When HfZr2N2 (Immm) is calculated with DFT (r2SCAN), the formation enthalpy is -1.57 eV atom⁻¹.
We ran DFT (r2SCAN) on TaFeB (P-62m) and found that its formation enthalpy is -0.56 eV atom⁻¹.
We ran DFT (r2SCAN) on Tm5MgIn3 (P63/mcm) and found that its formation enthalpy is -0.47 eV atom⁻¹.
When In24Al12ON36 (P1) (no spin) is calculated with DFT (r2SCAN), the formation enthalpy is -0.58 eV atom⁻¹.
We ran hybrid DFT (HSE06) on trigonal LiMgAlH₆ (P321, trigonal) and found that its formation enthalpy is -0.22 eV atom⁻¹. In experiments on it, the formation enthalpy is -186.4 kJ/mol.
When Cs2HgPdBr6 (I4/mmm) is calculated with r2SCAN+rVV10, the formation enthalpy is -1.16 eV atom⁻¹.
We ran DFT (r2SCAN) on rhombohedral TaBe₃ (R3̄m, rhombohedral) (no spin) and found that its formation enthalpy is -0.26 eV atom⁻¹.
When Cu16Mg7TiO32 (C2) is calculated with r2SCAN+U, the formation enthalpy is -1.29 eV atom⁻¹.